According to GGA-PBEsol, the (001) InScZr2 surface (I4/mmm) has a specific surface energy of 1.54 J/m^2. At the r²SCAN level, the (211) Ge2HgMgP4 surface (I-4) shows a specific surface energy of 0.75 J/m^2. At the r²SCAN+rVV10 level, the (010) surface of Hg2SiF5 (Cm) shows a specific surface energy of 0.28 J/m^2. According to r²SCAN, the (110) N6Th3W surface (Cmc21) has a specific surface energy of 0.98 J/m^2.